Formula	Case	Functional	Remark	Result
tetragonal (P42/nmc) Hf0.5Zr0.5O2 with Sm on 18.8% of the cation sites and compensating vacancies on 4.69% of the O sites	stress-free, one quasi-random Hf13Zr13Sm6O61 cell	DFT-HSE06	not checked against measurements; the tetragonal cell is distorted, and is tetragonal only on average; nearer to cubic than to tetragonal; 4f levels left out	calculated band gap Eg (counting any defect levels) 5.49 eV
Pca2₁ Hf0.5Zr0.5O2 with 6.25% La on cation sites, compensated by vacancies on 1.56% of O sites	(111) thin film, in-plane biaxial strain +2%, one Hf15Zr15La2O63 quasirandom supercell, homogeneous ferroelectric switching with the path passing through the tetragonal polymorph	HSE06 on r²SCAN+rVV10 geometries	not checked against measurements; the tetragonal structure is distorted	ferroelectric switching barrier 40.2 meV per formula unit
Pca2₁ Hf0.5Zr0.5O2 with 6.25% Ba on cation sites, compensated by vacancies on 3.12% of O sites	biaxially strained (+2%) (001) film, one Hf15Zr15Ba2O62 special quasi-random supercell, monodomain state, direction 1 the long axis and direction 3 the polar axis, with P measured from fluorite	DFT-r2SCAN	not checked against measurements	C44 73 GPa; C55 47 GPa; C66 66 GPa
InP(100)-(2×2), ending in P dimers with one H each	surface In atom (bonded to 4 P; 1.6 Å below the surface's top heavy atom; one of 8 alike)	PBEsol ΔSCF on r²SCAN+rVV10 geometries	its lab check passed, but had no case like this	indium 3d5/2 core-electron binding energy shift (ΔCEBE) from the same level in the substrate 0.06 eV